Simulation summary

Q: What does r²SCAN+rVV10//rev-vdW-DF2 give for the CH$_{3}$O adsorbate on the Mo(321) slab with a pre-existing adlayer of 2.4 Cp rings/nm² (1.67 nm² cell) (remark: the same calculation in rev-vdW-DF2 missed its lab check on clean surfaces; the layer has a lower arrangement that the search missed; the clean surface's cell may differ in width)?
A: The change in adsorption energy from the clean surface (positive if weaker) is 0.38 eV.

Q: What does RPBE//rev-vdW-DF2 give for (CH3)2NNH2 adsorbed on Ru(0001) precovered with 2,4-dimethylpentadienyl at 1.3 per nm² (1.59 nm² cell, dmpd: 2,4-dimethylpentadienyl) (remark: the same calculation in rev-vdW-DF2 missed its lab check on clean surfaces; the clean surface's cell may differ in width)?
A: The change in adsorption energy from the clean surface (positive if weaker) is 0.34 eV.